First-principles data

| formula | symmetry | case | method | remark | average electron effective mass [m₀] |
|---|---|---|---|---|---|
| Cs3K2AuSb2 | R-3m, no. 166 | - | DFT-r2SCAN | - | 0.23 |
| C6H6N2O2Se | P-1 | - | HSE06+D3(BJ) | - | 2.28 |
| disodium hexachloropalladate (Na2PdCl6) | R-3, no. 148 | - | r2SCAN-L | - | 1.93 |
| zirconium(IV) oxide (ZrO2) | Pca2_1, no. 29 | +4.5% [010]/[100] shear strain | mBJ | doubtful | 1.50 |